Computed values

At the RPBE//rev-vdW-DF2 level, the reaction Cu(acac)2* + H* → Cu(acac)* + Hacac* on Al/Cu-terminated η2-CuAl(001) (axes b < c < a) (Hacac: acetylacetone (enol), acac: acetylacetonate) (remark: this method puts whole depositions too far uphill) shows a reaction energy with each species adsorbed separately of -0.43 eV. According to RPBE//rev-vdW-DF2, the reaction Zr(CH3CH(CH2)CH3)F3* → Zr(CH3C(CH2)CH3)F3* + H* on Al-terminated D023-ZrAl3(110) (remark: this method puts whole depositions too far uphill) has a reaction energy with each species adsorbed separately of 0.13 eV. At the r2SCAN+rVV10//rev-vdW-DF2 level, the reaction Ni(iPr-dad)* → Ni* + iPr-dad* on Al-terminated Ni2Al3(10-11) (iPr-dad: 1,4-diisopropyl-1,4-diazabutadiene) (remark: this method puts whole depositions too far uphill; the surface itself rearranges) shows a reaction energy with each species adsorbed separately of 0.03 eV. At the RPBE//rev-vdW-DF2 level, the reaction Ir(acac)* + O* → Ir* + CH3C(O)2CHC(CH3)O* on Ir(100) (acac: acetylacetonate) (remark: this method puts whole depositions too far uphill) shows a reaction energy with each species adsorbed separately of 0.52 eV. According to r2SCAN+rVV10//rev-vdW-DF2, Al(CH3)3* + CuI* → Al(CH3)3I* + Cu* on Al/Cu-terminated θ-CuAl2(101) (remark: this method puts whole depositions too far uphill) has a reaction energy with each species adsorbed separately of 0.44 eV. At the rev-vdW-DF2//r2SCAN+rVV10 level, the etch step HF(g) → F (on 1 La) + H (on 1 O) (HF splitting its H-F bond, starting over La and O) on h-La2O3(0001), bare (1.20 nm² slab model) (remark: not checked against measurements) shows an energy change on forming the product from the separated reactants of -1.28 eV. At the HSE06-D3(BJ)//r2SCAN+rVV10 level, the reaction PH3(g) → PH2* + H* (dissociative adsorption; PH2 goes to the In atom and H to the As atom) at two bonded surface atoms (bare In and bare As) on clean GaAs(110) (1.35 nm² cell) (remark: not checked against measurements) shows an E(product) − E(separated reactants) of -0.60 eV. At the RPBE//r2SCAN+rVV10 level, the ligand transfer F* + Al(CH3)3 → CH3* + AlF(CH3)2, which hands CH3 to a top Al atom (originally bonded to 6 F; already with 1 CH3 in place of as many F) on six-coordinate site of α-AlF3(01-12) (A = 1.92 nm² per surface cell) (remark: not checked against measurements; the ligand ends on another atom) shows an E_rxn, isolated reactants to isolated products of 0.85 eV. According to optB88-vdW//rev-vdW-DF2, CH3C(CH2)OH(ads) → CH3C(CH)OH(ads) + H(ads) on RuAl(110) with mixed Al/Ru termination (remark: not checked against measurements) has a reaction energy with each species adsorbed separately of -0.38 eV. At the RPBE//rev-vdW-DF2 level, the reaction Si2H6* → SiH3SiH2* + H* on Mo(110) precovered with 7.1 F per nm² (1.12 nm² cell) (remark: not checked against measurements; the layer rearranges into a higher form than its reference, and a lower one may exist; an adsorbate has partly split; an adsorbed state may be short-lived; it may split as it lands) shows a reaction energy with each species adsorbed separately of -0.03 eV. According to RPBE//rev-vdW-DF2, CH3C(CH3)NCH* dissociation to CH3C(CH2)NCH* and H* on NiSi(010) with mixed Ni/Si termination (indexed with b < a < c) (remark: not checked against measurements) has a reaction energy with each species adsorbed separately of -0.21 eV. At the RPBE//rev-vdW-DF2 level, the decomposition of SiH3Cl* into SiH2Cl* and H* over Si-terminated C54 TiSi2(111) with CH3CH(CH3)O preadsorbed at 4.4 × 10¹⁴ cm⁻² (lateral cell area: 1.36 nm²) (remark: not checked against measurements; the surface itself rearranges; the layer rearranges into a lower form than its reference; an adsorbed state may be short-lived; the layer rearranges into a higher form than its reference, and a lower one may exist; the layer has a lower arrangement that the search missed; the search may have missed a lower arrangement of the layer) shows a reaction energy with each species adsorbed separately of 1.46 eV. At the r2SCAN+rVV10 level, the reaction Zn-O + HF → Zn-F + H-O of one molecule with one Zn-O bond in glassy Zn2SiO4 (one typical site with d(Zn–O) = 1.95 Å, CN(attacked Zn) = 4 O, CN(leaving O) = 1 Si + 2 Zn, angles at O = 109° and 135° to this bond) (remark: this method missed its lab check on reaction energies; a learned potential made the glass; other bonds change too; the search is unsure in glasses with a metal; the attacked bond doesn't fully break) shows an overall reaction energy from the free gas molecule and guest-free glass to the product (negative if downhill) of 0.24 eV. According to r2SCAN+rVV10//rev-vdW-DF2, the reaction Rh(EtCp)(cod)* → Rh(cyclo[C(CHCH3)CHCHCHCH])(cod)* + H* on Rh(211) (cod: 1,5-cyclooctadiene) (remark: this method puts whole depositions too far uphill; an adsorbate's ring lies on the surface, and has nearly left its metal; a bond is so stretched that an adsorbate may be little more than its pieces; the slab's lower magnetic state isn't used) has a reaction energy with each species adsorbed separately of -1.32 eV. At the HSE06-D3(BJ)//r2SCAN+rVV10 level, the etch step (*N)Si(OH)3 + H2O(g) → *NH + Si(OH)4(g) (H2O breaking the last Si-N back bond; once the site has reacted with 2 H2O) on amorphous Si3N4 substrate covered with NH2 at 4.3 per nm² and NH at 4.3 per nm² (Si site with initial Si-O bond lengths of 1.63, 1.64 and 1.64 Å and Si-N of 1.71 Å, cleavage of the 1.71 Å bond, 1.16 nm² surface cell) (remark: not checked against measurements; its edge-sharing tetrahedra may be unusually reactive; one patch of a glass that a learned potential made; one site of one small amorphous model; the surface is metastable, as it has a lower form) shows an E(separated products) − E(separated reactants) of 0.73 eV, a ΔE_rxn from isolated reactants to adsorbed products (before desorption) of -0.02 eV and a desorption energy E_des of the volatile product of 0.75 eV. According to RPBE//rev-vdW-DF2, cyclo[CH(SiI2)CHCHCHCH]* ⟶ (Cp)* + SiI2* on CoSi2(110) with mixed Co/Si termination (remark: not checked against measurements; an adsorbate has partly split) has a reaction energy with each species adsorbed separately of -0.15 eV.